formula & space group & case & functional & remark & result & observed \\
\hline
Mn3GeSn2 & P6/mmm & substitutional Sb impurity at the Sn site, 1 out of 12 & r2SCAN & - & DOS within ~0.4 eV of EF 0.461 states/eV per atom; spin polarization P close to the Fermi level -15.45 %; M_tot per cell 45.52 μB; largest local magnetic moment (spin contribution) 2.856 μB & - \\
Pd3Pb intermetallic & R-3m & - & PBEsol & - & DOS within ~0.4 eV of EF 0.452 states/eV per atom & - \\
HgCd2S2Se (010) surface & Imm2 & d_slab = 4.2 Å & PET-MAD-S 1.6 (machine-learned potential) & - & specific surface energy 0.3 J m-2 & - \\
calcium cadmium oxide (Ca2CdO3) & P-3m1 & (10-10) facet, d_slab = 11.7 Å & r²SCAN-L & - & EA 2.3 eV & - \\
L12 Ni3Fe & Pm-3m & - & HSE06 & - & DOS within ~0.4 eV of EF 0.257 states/eV per atom; spin polarization P close to the Fermi level -16.27 %; largest local magnetic moment (spin contribution) 3.529 μB & ordered moment 2.97 μB (Cu3Au type, for Fe, ordered, neutron diffraction) \\
Ti3AgAl4 & P2/m & neutral Ag vacancy, 32-atom cell, from the pure elements & r2SCAN & - & defect formation enthalpy ΔHf 0.8 eV & - \\
Mo2SSe2Te & R3m & neutral Te monovacancy, 24-atom host supercell, chemical potentials taken from the elemental phases & r²SCAN+rVV10 & - & defect formation enthalpy ΔHf 2.0 eV & - \\
Ti2PdCu2 intermetallic & P4/nmm & (110) facet, d_slab = 9.0 Å & HSEsol & - & theoretical E_gap 0.0 eV & - \\
ScCuIn & P-62m & (10-10) surface, 12.7 Å film & PBEsol & - & specific surface energy 1.6 J m-2 & - \\
MoAlGe & Fmm2 & - & optB88-vdW & - & DOS within ~0.4 eV of EF 0.627 states/eV per atom & - \\
yttrium ruthenium antimonide (Y6RuSb2) & P-62m & neutral Y monovacancy (11-fold site), 27-atom host supercell, chemical potentials taken from the elemental phases & r2SCAN & - & defect formation enthalpy ΔHf 1.7 eV & - \\
ZrNi2Al5 intermetallic & I4/mmm & - & PET-MAD-S 1.6 (machine-learned potential) & - & atomic volume 14 Å³ per atom & - \\
Hf4FePt & P4/mcc & - & r²SCAN+rVV10 & - & DOS within ~0.4 eV of EF 0.932 states/eV per atom & - \\
potassium scandium sulfide (KScS2) & R-3m & (11-20) facet, d_slab = 7.6 Å & HISS & - & EA 1.9 eV & - \\
Cu2CaSb2O4Se2 & C2/m & - & HSE06+D3(BJ) & - & DOS within ~0.4 eV of EF 0.250 states/eV per atom & - \\
BaPd2InGe & P4/nmm & - & PET-OMAD-S (machine-learned potential) & without LO-TO splitting & highest optical phonon frequency at Γ 185 cm⁻¹ & - \\
Zr5Ti4Ir4 intermetallic & I4/m & (101) facet, d_slab = 11.9 Å & HSE06 & - & workfunction 3.6 eV & - \\
Ba2LaTaO6 & R-3 & Nb substituting for Ta, 25% Nb & MN12-SX & - & theoretical largest eigenvalue gap in the neighborhood of the Fermi level 5.071 eV; theoretical energy of the lowest unoccupied state relative to the highest occupied state 5.071 eV & - \\
BaInBi4 intermetallic & F-43m & substitutional Sb impurity at the Bi site, dopant: Sb, 6.25% & r2SCAN & doubtful: the cells may differ in a second way, such as a distortion that only some of them made, so their differences needn't come from the stated change & DOS within ~0.4 eV of EF 0.447 states/eV per atom & - \\
AlGa5As3Sb3 & P3m1 & neutral As-on-Ga antisite (site 3 of 5), 48-atom host supercell, chemical potentials taken from the elemental phases & PET-OMAD-S (machine-learned potential) & - & defect formation enthalpy ΔHf 1.5 eV & - \\
Nb6Mo5Al & C2/m & Zr substituting for Nb (next to 2 Al, 6 Mo and 6 Nb), 1 in 12 & r2SCAN & - & DOS within ~0.4 eV of EF 0.649 states/eV per atom & - \\
Ga2SSe2 (010) surface & Cm & d_slab = 7.5 Å & HSE06 & - & average nearest-neighbor distance ⟨dNN⟩ 2.288 angstrom; vertical distance between the film's topmost and bottommost nuclei 7.510 angstrom; shortest interatomic distance d_min 2.187 angstrom & - \\
vanadium telluride (V2Te9) & C2/c & neutral F at an interstitial site, 44 atoms/cell & r²SCAN+D3(BJ)-ATM & doubtful: the cells may be in different spin or electronic states, so their differences needn't come from the stated change & M_tot per cell 7 μB; largest local magnetic moment (spin contribution) 1.560 μB & - \\
scandium rhodium carbide (ScRh3C) & Pm-3m & substitutional Mg impurity at the Sc site, 1 out of 8 & r²SCAN+D3(BJ)-ATM & doubtful & ΔE_sub 1.2 eV & - \\